optB88-vdW//rev-vdW-DF2 gives the elementary step CHCHCHCHCCH2C* + O* → CHCCHCHCCH2C* + OH* on Ir(100) (remark: not checked against measurements) a ΔE_r (each adsorbed species calculated separately) of -0.73 eV.
RPBE//rev-vdW-DF2 gives the reaction Ti(cyclo[CCHCHCHCH])(Cp)* → Ti(Cp)* + cyclo[CCHCHCHCH]* on N/Ti-terminated TiN(100) an activation energy from the adsorbed reactant of 1.87 eV.
r²SCAN on HSE06 geometries predicts that interstitial O next to interstitial O in cubic Y2O3 [Ia-3] (charge -1, spin 1/2, about C1 symmetry, nucleus: O with 1 O at 2.22 Å and 4 Y at 2.26 to 2.39 Å, part of the defect and with the most spin) (remark: this charge is never the stable one; in a test radical the isotropic part was over 25% off the all-electron value) has a ¹⁷O isotropic hyperfine coupling constant of -89.9 MHz and an anisotropic ¹⁷O hyperfine coupling constant b (A∥ = a + 2b) of -84.3 MHz.
r²SCAN on r²SCAN+rVV10 geometries predicts that intact adsorbed HfCp(NMe2)3 on clean hexagonal La2O3(0001) (adsorption density 0.83 nm⁻²) has an adsorbate-induced vacuum level shift relative to the adsorbate-free surface of -0.08 eV.
RPBE + harmonic transition-state theory on rescaled r²SCAN geometries and vibrations gives interstitial chlorine (Cl(i)) diffusion in hexagonal NbB2 [P6/mmm] (∥ [001], fastest axis) (remark: not checked against measurements; the real crystal is probably full of vacancies, unlike this ideal one; the small cell strains the interstitial, raising its energy; the small cell strains the saddle, raising its energy; most of the impurity would be trapped at vacancies, so a measured diffusivity would be lower) a log10 diffusivity (m²/s, T = 100 °C) of -16.5, a log10 diffusivity (m²/s, T = 400 °C) of -12.0, a log10 diffusivity (m²/s, T = 800 °C) of -9.9, an apparent activation energy of the diffusion coefficient at 400 °C of 0.75 eV and a common logarithm of the diffusion frequency factor D₀ in m²/s at 400 °C of -6.4.
vdW-DF2 predicts that enol acetylacetone adsorbed on clean Ru(10-10) (intact molecule, surface coverage 1.09 nm^-2) has a d_min(O_ads-Ru_surf) of 2.12 angstrom.
r2SCAN meta-GGA predicts that a Si atom (bonded to 2 O at 1.66 to 1.75 Å, 1 N at 1.90 Å and 1 Ti at 2.57 Å; 3.4 Å from the defect's centre; 2.0 Å into the amorphous SiO2 from the electrode's outer plane) at F on O's site (2.0 Å into the amorphous SiO2 from the electrode's outer plane) in a stack of amorphous SiO2 between TiN(001) electrodes with 1.7 more O per nm² (remark: one small model of the interface) has a ground-state QTAIM charge of Si of 1.92 e and a number of screening electrons drawn onto the core-hole atom in states within roughly 1 eV of the Fermi energy of 0.03.
rev-vdW-DF2 gives Pt_2 supported on non-terminated Ge(100) with a p(2×2) buckled-dimer structure (most stable isomer identified, with any surface reaction) (remark: the same calculation in r2SCAN+rVV10 missed its lab check; may include a change of the surface itself; an atom lies within the surface; it reacts with the surface, and a lower structure may well be missing) a binding energy per atom relative to isolated adatoms (positive = bound) of 0.01 eV and an E_f/atom, referenced to the bulk metal of 0.01 eV.